Within r2SCAN meta-GGA, ScNi₂Ge [P6₃/mmc] is found to have a ⟨q_Bader⟩(Sc) of 1.61 e, a ⟨q_Bader⟩(Ni) of -0.66 e and a ⟨q_Bader⟩(Ge) of -0.30 e.

Ni5Ge [Cmmm] was studied in r2SCAN meta-GGA, where its ⟨q_Bader⟩(Ni) equals -0.04 e and its ⟨q_Bader⟩(Ge) equals 0.20 e.